Calculated properties

compound  space group  case  method  result
rock-salt indium(II) telluride  -  [111] axis strained uniaxially by +2.4%  PET-OMAD-S (machine-learned potential)  elastic strain energy 1.956 meV per atom; uniaxial tensile stress (negative in compression) 0.913 GPa
Rb2SbSeCl5  I4mm  strained +2.25% in shear between [110] and [001]  PET-OMAD-S+D3(BJ) (machine-learned potential)  elastic strain energy 0.581 meV per atom; shear stress component 0.291 GPa
Yb3InC  Pm-3m  [111] axis strained uniaxially by -1.5%  PBEsol  elastic strain energy 0.984 meV per atom
HgZn3S2Se2  R3m  -1% biaxial strain in the (0001) plane  Stillinger-Weber (force field)  elastic strain energy 1.553 meV per atom; mean biaxial stress (tension positive) -1.094 GPa
Cd4SSe2Te  P-4m2  +1% uniaxial strain along [001]  PET-OMAD-S+D3(BJ) (machine-learned potential)  elastic strain energy 0.182 meV per atom; uniaxial tensile stress (negative in compression) 0.217 GPa
HfFe5  F-43m  (001) in-plane biaxial strain of +2%, no out-of-plane cell relaxation  PET-OMat-S (machine-learned potential)  elastic strain energy 11.59 meV per atom; mean biaxial stress (tension positive) 7.035 GPa
Cr2C  Fddd  -1.5% biaxial strain in the (001) plane  MACE-MPA-0 (machine-learned potential)  elastic strain energy 9.244 meV per atom; mean biaxial stress (tension positive) -11.80 GPa
inverse spinel Mg2TiO4  Imma  -1.5% biaxial strain in the (001) plane  PBEsol  elastic strain energy 3.437 meV per atom; mean biaxial stress (tension positive) -3.300 GPa